Relaxed structures from a DFT study of the reaction As-Se + NH3 → As-NH2 + H-Se of one molecule with one As-Se bond in amorphous As2Se3

They can include metastable forms, forms that only their symmetry keeps from distorting, and reference structures, such as a clean host or a free molecule. Many lattices were held, and may come from another functional. Learned potentials proposed many of the starting structures, and made any amorphous part.

A cell of the film after the gas was taken out (42 As and 63 Se atoms), relaxed in r2SCAN+rVV10:
105
Lattice="14.9012 -0.2211 -0.0206 -0.2177 14.3998 -0.0265 -0.032 -0.0269 14.0221" pbc="T T T"
As 11.003 9.689 0.162
Se 1.753 11.982 0.179
As 12.355 3.598 0.453
As 5.625 6.049 0.466
As 4.638 1.179 0.67
As 2.064 4.129 0.887
As 1.097 0.51 0.99
As 9.376 5.288 1.172
Se 1.273 6.397 1.415
Se 6.356 10.66 1.843
Se 13.608 11.903 1.751
Se 0.507 2.728 2.035
Se 9.531 7.46 2.25
Se 4.075 3.704 2.276
Se 8.364 2.482 2.43
As 4.001 10.462 2.406
As 8.722 12.575 2.447
Se 3.443 -0.027 2.71
Se 10.862 13.786 2.728
As 7.194 7.446 2.821
As -0.136 10.245 2.811
As 6.688 0.892 3.044
Se 12.658 8.911 3.077
Se 4.075 8.26 3.411
As 10.583 2.651 3.47
As 13.232 6.575 3.488
Se 0.734 6.867 3.66
Se 9.351 10.619 3.761
As 3.355 2.017 3.929
As 7.127 9.702 3.919
Se 14.746 0.116 4.245
Se 7.44 13.496 4.251
Se 13.597 3.474 4.537
Se 3.906 11.459 4.61
Se 10.847 0.6 4.754
As 7.365 5.932 4.84
Se 0.225 11.319 4.948
Se 5.567 1.851 4.954
As 13.226 12.607 4.975
Se 10.086 4.279 5.16
Se 5.089 6.121 5.55
As 4.272 9.29 5.635
As 13.842 1.526 5.928
Se 12.85 6.706 5.866
Se 8.673 7.601 6.093
As 12.261 4.434 6.273
Se 1.989 9.052 6.431
Se 11.982 9.843 6.554
Se 1.185 2.285 6.848
Se 2.454 13.427 7.028
As 8.536 0.858 7.107
As 4.953 4.172 7.06
Se 2.041 5.458 7.055
Se 13.259 13.186 7.336
Se 7.328 3.794 7.393
Se 9.182 12.999 7.478
Se 5.721 11.622 7.622
As 13.702 10.834 7.936
Se 10.341 2.146 8.064
As 7.429 7.945 8.135
As 0.518 4.064 8.323
As 2.211 7.552 8.309
As 11.095 8.922 8.609
As 1.353 0.119 8.735
Se 8.826 9.812 8.751
As 3.963 12.71 8.779
Se -0.116 7.774 8.893
Se 6.982 0.624 8.972
As 7.427 12.702 9.065
Se 4.84 5.207 9.229
Se 3.138 1.58 9.606
As 2.614 10.798 9.597
As 7.094 4.479 9.722
Se 8.419 6.499 9.779
Se 13.26 1.398 9.939
Se 12.257 10.612 9.884
As 10.901 0.876 10.043
Se 1.622 3.21 10.331
Se 0.918 12.364 10.267
As 12.797 3.647 10.757
As 0.336 8.683 11.112
As 10.461 2.912 11.475
Se 4.079 10.775 11.559
As 4.012 7.449 11.74
As 9.343 11.993 11.749
Se 13.191 7.465 11.845
Se 1.67 6.883 12.036
As 6.209 14.271 11.957
Se 9.934 8.723 12.235
Se 4.573 5.185 12.399
As 3.018 12.833 12.39
Se 8.083 10.104 12.648
Se 6.209 2.065 12.728
Se 14.036 3.617 12.801
Se 8.39 13.893 12.907
Se 14.205 -0.093 13.264
Se 2.582 1.365 13.349
Se 7.715 5.574 13.447
As 14.287 11.94 13.41
Se 11.123 12.026 13.416
Se 10.95 1.837 13.544
Se 11.128 5.49 13.603
Se 4.95 8.294 13.812
Se 4.986 13.156 13.91
Se 13.12 8.493 13.971

A cell of the film with the gas or its products, at a minimum along the reaction's path (42 As, 3 H, 1 N and 63 Se atoms), relaxed in r2SCAN+rVV10:
109
Lattice="14.9012 -0.2211 -0.0206 -0.2177 14.3998 -0.0265 -0.032 -0.0269 14.0221" pbc="T T T"
As 10.921 10.099 -0.011
Se 1.699 11.926 0.187
As 12.37 3.87 0.528
As 5.642 6.249 0.461
As 2.339 3.932 0.625
As 4.657 1.063 0.745
As 1.098 0.519 1.239
As 9.387 5.542 1.205
Se 2.18 6.191 1.448
Se 13.822 7.52 1.625
Se 13.487 11.568 1.627
Se 4.412 3.387 1.906
Se 6.429 10.886 1.899
Se 0.749 2.836 2.072
Se 9.549 7.721 2.254
As 4.069 10.741 2.409
Se 8.394 2.748 2.548
As 8.79 12.787 2.456
Se 10.907 14.033 2.742
As 7.213 7.689 2.849
H 11.843 9.276 2.837
As 14.384 9.635 2.897
Se 3.389 0.017 2.998
As 6.761 1.097 3.107
As 14.214 5.843 3.275
Se 4.133 8.505 3.329
As 10.657 2.83 3.526
N 12.502 9.448 3.606
Se 1.702 5.999 3.731
As 3.461 2.155 3.925
Se 9.367 10.861 3.856
As 7.143 9.914 3.992
H 12.214 10.279 4.135
H 12.477 8.628 4.242
Se 7.506 13.68 4.266
Se 14.793 0.129 4.558
Se 13.578 3.326 4.641
Se 3.798 11.632 4.64
Se 10.872 0.761 4.816
As 7.395 6.135 4.851
Se 5.633 1.988 5.038
Se 10.231 4.581 5.129
As 13.098 12.683 5.164
Se 13.49 6.757 5.381
Se -0.167 11.235 5.374
Se 5.076 6.228 5.455
As 4.198 9.432 5.594
As 13.803 1.523 6.214
As 12.42 4.732 6.2
Se 8.586 7.816 6.185
Se 1.905 9.007 6.211
Se 11.778 9.592 6.889
Se 1.166 2.379 6.982
As 5.004 4.316 7.027
Se 2.09 5.475 7.092
Se 2.314 13.577 7.056
As 8.546 1.122 7.155
Se 7.396 4.083 7.409
Se 12.836 13.179 7.53
Se 5.637 11.937 7.558
Se 9.095 13.247 7.606
Se 10.383 2.389 8.114
As 13.466 10.874 8.055
As 2.205 7.674 8.182
As 7.221 8.174 8.16
As 0.556 4.187 8.448
As 1.208 0.181 8.813
Se -0.123 7.776 8.752
Se 8.535 10.079 8.792
As 3.813 12.818 8.781
Se 6.893 0.964 8.933
As 10.78 9.079 9.024
As 7.245 13.018 9.092
Se 4.766 5.313 9.205
As 2.419 10.86 9.426
As 7.037 4.697 9.745
Se 3.027 1.559 9.752
Se 8.177 6.809 9.899
As 10.931 1.144 10.113
Se 13.303 1.631 10.052
Se 11.98 10.857 10.069
Se 0.758 12.407 10.241
Se 1.644 3.306 10.46
As 12.877 3.892 10.852
As 0.27 8.699 10.961
Se 3.853 10.584 11.37
As 10.516 3.199 11.521
Se 13.047 7.578 11.639
As 3.96 7.579 11.727
As 9.172 12.371 11.685
As 6.26 0.032 11.932
Se 1.613 6.984 12.035
Se 9.571 9.086 12.262
As 3.009 12.691 12.361
Se 4.524 5.31 12.478
Se 7.834 10.601 12.694
Se 8.465 -0.088 12.83
Se 5.921 2.181 12.923
Se 14.085 3.861 12.919
As 14.313 12.12 13.325
Se 10.957 12.425 13.333
Se 13.066 9.206 13.359
Se 2.556 1.098 13.455
Se 7.748 5.775 13.45
Se 14.13 0.049 13.567
Se 10.959 2.121 13.602
Se 5.103 12.908 13.639
Se 11.166 5.775 13.668
Se 4.943 8.477 13.761

A cell of the film with the gas or its products, at a minimum along the reaction's path (42 As, 3 H, 1 N and 63 Se atoms), relaxed in r2SCAN+rVV10:
109
Lattice="14.9012 -0.2211 -0.0206 -0.2177 14.3998 -0.0265 -0.032 -0.0269 14.0221" pbc="T T T"
As 11.105 9.872 0.132
Se 1.799 12.158 0.195
As 12.462 3.648 0.445
As 5.728 6.036 0.371
As 4.698 1.303 0.634
As 2.236 4.256 0.825
As 1.166 0.659 1.058
As 9.439 5.276 1.12
Se 1.509 6.534 1.371
Se 6.054 10.841 1.675
Se 13.639 11.896 1.798
Se 0.672 2.915 2.041
As 8.584 12.888 2.111
Se 9.557 7.424 2.235
Se 4.215 3.805 2.257
Se 8.381 2.484 2.363
As 3.789 10.534 2.456
Se 10.861 13.83 2.477
Se 3.529 0.091 2.677
As 7.19 7.525 2.71
As -0.155 10.201 2.839
Se 9.231 10.635 2.752
Se 12.688 8.751 2.964
As 6.692 0.939 3.055
As 10.625 2.671 3.344
As 13.391 6.421 3.277
Se 4.135 8.349 3.443
Se 0.855 6.819 3.615
As 7.112 9.876 3.593
As 3.414 2.141 3.902
Se 7.514 13.502 4.162
Se 13.623 3.369 4.416
Se 0.329 0.304 4.453
Se 10.931 0.576 4.549
Se 3.937 11.58 4.631
As 7.426 6.135 4.796
H 11.192 10.476 4.823
H 10.448 11.94 4.784
As 13.211 12.671 4.915
Se 5.618 1.921 4.966
Se 10.129 4.249 5.063
Se -0.026 11.133 5.071
N 11.178 11.402 5.252
Se 5.16 6.259 5.563
Se 12.961 6.593 5.631
As 4.431 9.425 5.635
As 14.04 1.491 5.878
Se 8.722 7.803 6.038
As 12.316 4.363 6.152
H 10.926 11.286 6.233
Se 2.197 9.175 6.493
Se 1.283 2.421 6.855
As 5.077 4.264 7.001
Se 2.212 5.524 7.027
Se 2.416 13.48 7.033
As 8.588 1.016 7.061
Se 12.251 9.255 7.233
Se 7.472 3.944 7.31
Se 13.077 13.092 7.309
Se 9.164 13.148 7.523
Se 5.712 11.749 7.625
Se 10.431 2.237 8.018
As 7.495 8.111 8.103
As 13.708 10.888 8.227
As 0.631 4.214 8.319
As 2.47 7.596 8.297
As 1.366 0.232 8.734
Se 8.836 10.012 8.736
Se 0.144 7.812 8.828
As 3.943 12.822 8.78
Se 6.944 0.826 8.85
As 7.366 12.899 9.059
Se 4.957 5.222 9.201
As 11.051 9.054 9.314
Se 3.169 1.646 9.608
As 2.609 10.926 9.646
As 7.244 4.584 9.65
Se 8.496 6.649 9.739
Se 13.354 1.535 9.911
As 10.993 1.007 10.024
Se 12.213 11.001 10.152
Se 1.718 3.338 10.328
Se 0.949 12.538 10.346
As 12.911 3.777 10.745
As 0.502 8.711 11.052
As 10.561 3.062 11.428
Se 13.265 7.583 11.632
Se 4.084 10.887 11.591
As 4.107 7.472 11.679
As 9.313 12.127 11.699
As 6.39 0.06 11.869
Se 1.774 6.889 12.012
Se 4.68 5.203 12.289
Se 9.778 8.89 12.352
As 3.047 12.985 12.368
Se 6.238 2.235 12.675
Se 7.978 10.347 12.687
Se 8.41 14.156 12.672
Se 14.14 3.721 12.799
Se 2.612 1.461 13.343
Se 14.189 0.033 13.404
Se 7.836 5.61 13.362
Se 11.057 12.204 13.422
Se 11.013 1.952 13.489
As 14.336 12.079 13.456
Se 11.268 5.589 13.668
Se 13.168 8.634 13.738
Se 5.041 8.281 13.761
Se 5.061 13.31 13.843

A cell of the film with the gas or its products, at a minimum along the reaction's path (42 As, 3 H, 1 N and 63 Se atoms), relaxed in r2SCAN+rVV10:
109
Lattice="14.9012 -0.2211 -0.0206 -0.2177 14.3998 -0.0265 -0.032 -0.0269 14.0221" pbc="T T T"
Se 1.617 11.952 0.13
As 5.596 6.238 0.421
As 12.324 3.807 0.502
As 2.288 3.953 0.702
As 4.611 1.081 0.762
As 1.031 0.538 1.221
As 9.326 5.479 1.172
Se 2.009 6.229 1.447
Se 13.381 11.464 1.402
Se 13.544 7.569 1.495
Se 6.441 10.845 1.858
Se 4.378 3.411 1.969
Se 0.701 2.841 2.121
Se 9.539 7.645 2.222
Se 8.479 2.441 2.392
As 4.084 10.731 2.406
As 8.864 12.695 2.484
As 14.345 9.529 2.66
As 7.2 7.636 2.79
Se 11.031 13.839 2.858
Se 3.377 -0.011 3.003
As 6.775 0.933 3.085
As 13.88 5.876 3.164
Se 4.137 8.483 3.311
H 12.054 9.071 3.36
As 10.663 2.669 3.504
Se 1.352 6.197 3.684
N 12.871 9.517 3.782
Se 9.422 10.719 3.803
As 7.172 9.855 3.939
As 3.511 2.104 3.974
H 12.606 10.439 4.137
Se 7.56 13.561 4.294
Se 14.826 0.085 4.618
Se 13.566 3.331 4.62
Se 3.94 11.617 4.651
As 7.351 6.052 4.77
Se 10.911 0.653 4.863
Se 5.721 1.937 5.004
Se 10.106 4.367 5.1
Se 13.035 6.787 5.215
As 13.242 12.62 5.301
Se 5.05 6.187 5.438
H 14.304 9.977 5.508
As 4.342 9.398 5.568
Se 0.251 11.4 5.703
As 12.307 4.687 6.146
Se 8.594 7.675 6.132
As 13.803 1.544 6.212
Se 2.055 8.917 6.186
Se 11.793 9.619 6.915
Se 1.161 2.447 6.968
As 4.994 4.262 7.005
Se 2.098 5.479 7.097
Se 2.477 13.763 7.066
As 8.543 1.081 7.152
Se 7.382 4.037 7.403
Se 5.642 11.935 7.583
Se 9.104 13.219 7.641
Se 12.79 13.257 7.585
As 7.169 8.079 8.049
Se 10.393 2.348 8.076
As 2.269 7.662 8.206
As 13.322 10.959 8.268
As 0.525 4.243 8.44
Se -0.083 7.795 8.646
Se 8.434 10.034 8.636
As 1.258 0.279 8.785
As 3.851 12.852 8.82
Se 6.918 0.949 8.961
As 10.67 9.094 8.992
As 7.252 13.002 9.126
Se 4.737 5.237 9.187
As 2.401 10.916 9.383
As 7.019 4.661 9.733
Se 3.022 1.676 9.769
Se 8.108 6.8 9.864
Se 13.294 1.625 10.029
As 10.925 1.12 10.087
Se 11.708 10.953 10.099
Se 0.762 12.491 10.18
Se 1.583 3.373 10.475
As 12.853 3.884 10.832
As 0.226 8.713 10.866
Se 3.802 10.623 11.351
As 10.491 3.176 11.481
Se 12.98 7.607 11.476
As 3.898 7.574 11.7
As 9.097 12.385 11.705
As 6.213 0.041 11.962
Se 1.538 7.015 11.996
Se 9.529 9.079 12.173
As 2.957 12.734 12.343
Se 4.437 5.306 12.452
Se 7.775 10.562 12.642
Se 8.4 -0.101 12.89
Se 5.882 2.195 12.935
Se 14.048 3.885 12.906
Se 13.039 9.283 13.171
As 14.255 12.202 13.237
Se 7.695 5.758 13.405
Se 10.883 12.401 13.351
Se 2.519 1.143 13.473
Se 10.937 2.064 13.541
Se 14.095 0.149 13.558
Se 11.122 5.714 13.649
Se 4.89 8.469 13.731
Se 5.026 12.932 13.668
As 10.864 10.024 13.958

A cell of the film after the reaction (42 As, 3 H, 1 N and 63 Se atoms), relaxed in r2SCAN+rVV10:
109
Lattice="14.9012 -0.2211 -0.0206 -0.2177 14.3998 -0.0265 -0.032 -0.0269 14.0221" pbc="T T T"
Se 1.574 12.046 0.246
As 12.239 3.776 0.412
As 5.526 6.233 0.381
As 4.56 1.158 0.734
As 2.219 4.057 0.752
As 9.243 5.444 1.085
As 1.01 0.625 1.261
Se 1.847 6.344 1.44
Se 13.249 7.554 1.422
Se 13.329 11.404 1.495
Se 6.353 10.792 1.815
Se 4.317 3.523 2.014
Se 8.494 2.336 2.245
Se 0.641 2.931 2.154
Se 9.485 7.595 2.164
As 8.802 12.651 2.373
As 14.405 9.405 2.494
As 4.015 10.695 2.462
As 7.152 7.592 2.747
Se 10.97 13.791 2.716
Se 3.427 0.017 2.955
As 6.745 0.915 2.99
As 13.616 5.875 3.087
As 10.644 2.59 3.413
Se 4.083 8.454 3.379
Se 1.063 6.408 3.638
H 12.251 9.212 3.624
Se 9.403 10.685 3.685
N 13.159 9.615 3.863
As 7.159 9.822 3.876
As 3.53 2.131 3.966
Se 7.514 13.528 4.193
Se 14.813 0.158 4.465
Se 13.488 3.353 4.63
As 7.315 6.021 4.73
H 13.486 9.185 4.731
Se 4.022 11.604 4.701
Se 10.893 0.57 4.751
Se 5.769 1.974 4.924
Se 9.981 4.238 5.016
As 13.278 12.604 5.063
Se 12.83 6.728 5.198
Se 0.246 11.357 5.365
Se 5.036 6.181 5.458
As 4.414 9.383 5.617
As 13.789 1.509 6.139
As 12.128 4.627 6.13
Se 8.619 7.613 6.076
H 1.097 12.302 6.156
Se 2.13 9.063 6.355
Se 11.727 9.746 6.74
Se 1.144 2.42 6.894
As 4.979 4.24 7
Se 2.099 5.481 7.023
As 8.519 1.007 7.066
Se 2.575 13.79 7.14
Se 7.363 3.975 7.391
Se 12.931 13.221 7.4
Se 9.063 13.129 7.516
Se 5.59 11.746 7.757
Se 10.386 2.248 7.988
As 7.221 8.014 8.013
As 13.394 10.92 8.063
As 2.26 7.593 8.243
As 0.486 4.24 8.323
Se -0.111 7.727 8.592
Se 8.475 9.971 8.619
As 1.26 0.307 8.782
Se 6.91 0.865 8.892
As 10.752 9.085 8.851
As 3.854 12.813 8.945
As 7.299 12.939 9.102
Se 4.746 5.217 9.184
As 2.345 10.935 9.508
As 7.028 4.612 9.716
Se 2.986 1.745 9.767
Se 8.176 6.725 9.808
As 10.894 1.037 10.016
Se 13.265 1.535 9.991
Se 11.835 10.921 9.956
Se 0.706 12.545 10.221
Se 1.504 3.433 10.403
As 12.82 3.808 10.75
As 0.156 8.718 10.785
As 10.447 3.112 11.374
Se 12.937 7.598 11.464
Se 3.742 10.693 11.488
As 3.815 7.594 11.686
As 9.093 12.309 11.681
As 6.186 0.046 11.958
Se 1.45 7.063 11.991
Se 9.601 9.039 12.092
Se 4.353 5.324 12.407
As 2.879 12.817 12.43
Se 7.808 10.457 12.609
Se 13.982 3.854 12.84
Se 8.168 14.226 12.831
Se 5.912 2.213 12.878
Se 13.073 9.313 13.103
Se 7.612 5.779 13.333
Se 10.873 12.361 13.339
Se 10.872 2.02 13.447
As 14.202 12.226 13.354
Se 2.445 1.254 13.465
Se 11.02 5.662 13.535
Se 13.965 0.154 13.744
Se 4.803 8.465 13.725
Se 4.949 13.04 13.752
As 10.884 9.976 13.922

A cell of the film with the gas or its products, at a minimum along the reaction's path (42 As, 3 H, 1 N and 63 Se atoms), relaxed in r2SCAN+rVV10:
109
Lattice="14.4986 0.0658 0.3982 0.066 14.5726 -0.5141 0.3982 -0.5143 14.3585" pbc="T T T"
Se 4.362 5.386 0.039
As 11.869 3.519 0.258
As 1.051 14.057 0.465
Se 12.569 7.11 0.585
Se 8.471 13.557 0.572
Se 7.804 3.249 0.68
As 0.156 5.934 0.663
As 8.649 8.553 1.341
Se 0.268 11.892 1.278
Se 3.322 14.092 1.283
Se 2.611 3.165 1.45
Se 11.122 1.621 1.55
Se 13.958 3.685 1.462
Se 10.161 10.348 1.546
As 4.85 3.962 1.9
Se 4.142 10.342 1.905
As 6.712 12.871 2.099
Se 1.136 8.686 2.334
As 3.454 8.076 2.452
As 9.167 2.546 2.586
As 9.933 4.96 2.796
Se 0.178 6.629 2.976
Se 11.361 13.158 2.999
Se 6.839 8.366 3.117
Se 6.14 0.621 3.309
As 2.201 14.371 3.373
Se 10.359 7.946 3.72
As 13.684 12.701 3.71
As 2.06 3.762 3.773
Se 4.088 5.044 3.976
As 5.35 10.253 4.004
Se 7.902 12.225 4.01
Se 8.031 5.106 4.235
Se 11.759 4.764 4.37
Se 13.101 10.509 4.509
H 9.062 0.066 4.738
As 10.85 11.496 4.704
Se 3.659 13.015 4.7
Se 3.876 8.547 4.837
Se 13.747 1.725 4.891
As 11.454 2.475 4.947
As 8.389 7.483 4.865
Se 2.892 1.786 5.006
H 8.717 1.614 5.306
N 8.624 0.611 5.493
As 6.634 0.109 5.601
As 1.772 11.735 5.558
Se 6.088 2.489 6.181
H 9.092 0.358 6.375
Se 11.23 13.196 6.431
Se 7.59 10.309 6.56
As 2.065 4.618 6.705
Se 0.849 13.413 7.091
Se 14.166 4.695 7.236
As 13.903 2.28 7.252
Se 10.733 6.633 7.326
Se 3.015 10.71 7.336
As 6.084 12.01 7.273
Se 11.507 2.503 7.411
Se 2.543 6.865 7.354
Se 13.996 8.47 7.813
Se 10.704 9.937 7.861
As 7.589 2.66 8.039
Se 7.487 5.068 8.069
Se 7.715 13.714 8.053
As 12.159 11.857 8.203
Se 4.039 -0.138 8.347
As 7.79 8.939 8.587
Se 2.83 3.398 8.652
As 2.541 12.753 8.685
As 11.872 8.103 8.901
As 9.698 5.28 9.03
As 0.784 7.08 8.96
Se 5.381 8.739 8.975
As 5.575 11.033 9.615
Se 6.115 2.396 9.927
As 0.837 2.974 9.852
As 5.863 0.013 9.969
Se 11.12 13.1 9.983
Se 1.975 8.717 10.299
Se 7.861 10.677 10.251
Se 14.272 11.147 10.468
Se 1.551 0.829 10.714
Se 9.087 6.983 10.685
Se 4.527 5.877 11.093
As 13.24 13.244 11.185
Se 12.113 5.16 11.558
Se 8.732 3.733 11.697
As 4.118 13.626 11.674
Se 1.323 3.965 12.035
As 2.667 7.11 12.017
As 5.998 7.513 12.151
Se 8.385 0.194 12.292
Se 12.038 8.845 12.311
As 9.947 5.653 12.523
As 13.434 6.893 12.598
Se 1.956 12.834 12.582
As 13.964 10.311 12.717
Se 13.038 1.586 12.81
Se 5.914 12.459 12.83
As 0.91 1.729 12.916
Se 4.667 1.203 13.03
Se 4.079 8.72 13.104
As 9.599 2.078 13.198
Se 12.78 12.325 13.378
As 9.587 10.908 13.932
As 6.696 0.048 14.05
Se 6.746 6.142 14.033
Se 7.673 9.466 14.183

A cell of the film with the gas or its products, at a minimum along the reaction's path (42 As, 3 H, 1 N and 63 Se atoms), relaxed in r2SCAN+rVV10:
109
Lattice="14.4986 0.0658 0.3982 0.066 14.5726 -0.5141 0.3982 -0.5143 14.3585" pbc="T T T"
Se 4.403 5.439 0.123
As 11.908 3.436 0.302
As 0.906 13.805 0.394
Se 7.875 3.294 0.61
Se 8.506 13.516 0.623
Se 12.536 7.015 0.721
As 0.115 5.843 0.848
Se 0.253 11.605 1.23
Se 3.165 14.021 1.199
As 8.756 8.437 1.319
Se 11.099 1.518 1.522
Se 2.705 3.175 1.484
Se 13.915 3.588 1.629
Se 4.031 10.179 1.767
Se 10.162 10.294 1.751
As 4.909 4.032 1.989
As 6.857 12.836 2.252
As 9.146 2.458 2.538
As 3.422 7.965 2.595
Se 1.098 8.551 2.63
As 9.948 4.852 2.89
H 7.31 1.167 2.989
Se 6.869 8.247 2.97
Se 11.422 13.107 2.994
Se 5.93 0.58 3.058
As 2.21 14.317 3.366
Se 14.612 6.548 3.579
As 13.736 12.592 3.636
As 5.468 10.281 3.69
As 2.087 3.655 3.813
Se 10.331 7.783 3.774
Se 4.041 5.046 4.083
Se 7.963 4.994 4.226
Se 8.072 12.538 4.23
Se 11.679 4.6 4.551
Se 3.767 12.964 4.601
Se 13.129 10.551 4.718
As 8.302 7.381 4.832
As 10.841 11.541 4.759
Se 3.069 1.7 4.933
Se 4.126 8.676 4.864
Se 13.748 1.582 5.122
As 11.434 2.281 5.062
H 9.185 0.382 5.441
N 8.401 1.032 5.449
As 1.906 11.631 5.438
As 6.785 0.295 5.863
H 8.615 1.933 5.868
Se 5.879 2.558 6.484
Se 7.594 10.323 6.537
Se 11.062 13.265 6.481
As 1.982 4.442 6.812
Se 2.409 6.786 6.929
Se 0.863 13.35 6.854
As 6.016 11.964 7.18
Se 3.068 10.725 7.335
Se 14.087 4.56 7.418
Se 10.761 6.778 7.373
As 13.768 2.155 7.479
Se 11.381 2.4 7.529
Se 14.002 8.63 7.673
Se 7.574 13.88 7.814
Se 10.728 10.079 8.005
As 7.529 2.837 8.165
Se 7.509 5.247 8.153
As 12.225 11.997 8.152
Se 3.892 -0.013 8.265
As 7.838 9.028 8.616
As 2.456 12.801 8.585
As 0.817 7.146 8.699
As 11.965 8.23 8.916
Se 2.825 3.865 9.028
Se 5.436 8.788 9.032
As 9.744 5.401 9.065
As 5.583 11.111 9.573
As 5.744 0.073 9.857
Se 11.366 13.409 9.906
Se 6.124 2.418 10.108
As 0.889 3.038 10.106
Se 2.108 8.659 10.071
Se 7.893 10.861 10.175
Se 14.211 11.065 10.406
Se 1.674 0.836 10.798
Se 9.201 7.066 10.778
Se 4.758 5.834 10.915
As 13.435 13.249 11.185
Se 8.812 3.741 11.648
Se 12.212 5.176 11.609
As 2.714 6.891 11.643
As 4.175 13.562 11.703
As 5.985 7.529 12.157
Se 8.475 0.147 12.263
Se 1.424 3.853 12.324
Se 12.072 8.816 12.47
Se 2.006 12.673 12.535
As 10.027 5.631 12.551
As 14.006 10.297 12.706
Se 13.1 1.534 12.83
As 13.483 6.879 12.762
Se 5.979 12.44 12.879
As 0.959 1.565 13.021
Se 4.693 1.144 13.062
As 9.657 2.053 13.139
Se 3.894 8.443 13.054
Se 12.854 12.323 13.36
As 6.776 0.044 14.031
Se 6.795 6.136 13.995
Se 7.85 9.382 14.125
As 9.735 10.866 14.08

A cell of the film after the reaction (42 As, 3 H, 1 N and 63 Se atoms), relaxed in r2SCAN+rVV10:
109
Lattice="14.4986 0.0658 0.3982 0.066 14.5726 -0.5141 0.3982 -0.5143 14.3585" pbc="T T T"
Se 4.38 5.443 0.123
As 11.905 3.436 0.271
As 0.916 13.778 0.379
Se 7.893 3.282 0.597
Se 8.491 13.526 0.626
Se 12.527 7.022 0.718
As 0.1 5.836 0.85
Se 0.226 11.578 1.178
Se 3.173 13.966 1.206
As 8.714 8.439 1.307
Se 11.113 1.494 1.461
Se 2.692 3.15 1.477
Se 13.875 3.593 1.645
Se 3.998 10.174 1.772
Se 10.13 10.287 1.752
As 4.894 4.02 1.974
As 6.848 12.856 2.264
As 9.186 2.442 2.493
As 3.392 7.967 2.615
Se 1.066 8.543 2.656
H 7.327 1.188 2.91
As 9.986 4.827 2.896
Se 11.397 13.109 2.943
Se 6.835 8.232 2.968
Se 5.942 0.628 3.082
As 2.215 14.284 3.37
Se 14.591 6.529 3.584
As 13.718 12.621 3.566
As 5.453 10.283 3.681
As 2.076 3.629 3.806
Se 10.301 7.753 3.765
Se 4.031 5.022 4.073
Se 7.934 4.957 4.138
Se 8.07 12.568 4.235
Se 11.631 4.543 4.634
Se 3.787 12.955 4.611
Se 13.136 10.628 4.742
As 10.816 11.561 4.726
As 8.274 7.337 4.812
Se 3.061 1.68 4.928
Se 4.109 8.697 4.878
H 9.004 0.514 5.035
As 11.39 2.215 5.149
Se 13.716 1.537 5.184
H 8.317 2.05 5.229
As 1.922 11.617 5.446
N 8.386 1.101 5.595
As 6.732 0.329 5.845
Se 5.837 2.568 6.506
Se 7.595 10.321 6.521
Se 10.937 13.275 6.464
As 1.968 4.425 6.81
Se 0.87 13.347 6.842
Se 2.406 6.77 6.901
As 6.021 11.966 7.172
Se 14.076 4.553 7.429
Se 10.765 6.782 7.379
Se 3.064 10.72 7.354
As 13.763 2.148 7.527
Se 11.37 2.352 7.595
Se 14.006 8.624 7.649
Se 7.564 13.891 7.791
Se 10.74 10.081 7.938
As 7.552 2.797 8.139
Se 7.551 5.212 8.108
As 12.191 12.037 8.088
Se 3.879 -0.014 8.272
As 7.858 9.036 8.605
As 2.446 12.804 8.59
As 0.824 7.146 8.677
As 11.969 8.253 8.9
Se 2.823 3.875 9.032
Se 5.457 8.791 9.033
As 9.759 5.389 9.069
As 5.602 11.116 9.565
As 5.749 0.075 9.852
Se 11.326 13.404 9.879
Se 2.119 8.659 10.045
Se 6.137 2.416 10.095
As 0.89 3.048 10.114
Se 7.917 10.875 10.156
Se 14.181 11.063 10.36
Se 1.688 0.844 10.799
Se 9.179 7.053 10.776
Se 4.769 5.836 10.897
As 13.411 13.25 11.132
Se 8.783 3.745 11.648
Se 12.198 5.183 11.611
As 2.714 6.883 11.611
As 4.169 13.556 11.687
As 5.981 7.529 12.154
Se 8.455 0.129 12.258
Se 1.429 3.855 12.336
Se 12.058 8.823 12.476
Se 2.002 12.666 12.512
As 10.009 5.63 12.553
As 13.991 10.311 12.669
Se 13.11 1.54 12.798
As 13.472 6.887 12.759
Se 5.968 12.435 12.876
As 0.961 1.561 13.014
Se 3.879 8.428 13.043
Se 4.678 1.137 13.057
As 9.651 2.038 13.107
Se 12.836 12.338 13.312
As 6.753 0.043 14.021
Se 6.778 6.13 13.996
Se 7.803 9.403 14.143
As 9.704 10.869 14.089
